Simulation summary

r²SCAN+SOC run on SnSi3 (P-6m2) finished: mean atomic volume = 23.5 A^3/atom
HSE06 run on NiPt5Cu4Ga2 (C2/m), under 12 GPa finished: mean atomic volume = 12.8 A^3/atom